First-principles data

Ti2Ta2Si3Ge (Pmm2, no. 25) by r²SCAN -> ΔH_f -0.4 eV atom⁻¹